DFT results

| crystal | symmetry | case | theory | result |
|---|---|---|---|---|
| ordered CsAl₀.₅Ga₀.₅C₂O₆ | P1̄ | - | hybrid DFT (HSE06) | computed lowest direct band-gap energy E_dir 6.166 eV; median photon energy hν for optical transitions 14.80 eV |
| NaCuBi₂O₂Se₂ | P4̄m2 | - | hybrid DFT (HSE06) | computed lowest direct band-gap energy E_dir 1.560 eV |
| CaSc₂O₄ (calcium scandium oxide) | Pnma | at p = 5 GPa | hybrid DFT (HSE06) | computed lowest direct band-gap energy E_dir 5.211 eV |
| Na₂I₃BrF₂ | I4mm | - | WC | computed lowest direct band-gap energy E_dir 0.875 eV |